r²SCAN-L run on monoclinic Al8CoPtNi2 in C2/m, #12 (remark: doubtful: the cell and its end members may not have kept one structure) finished: ΔE_mix vs. Cmmm Al4PtNi and Cmmm Al4CoNi = 29.41 meV per atom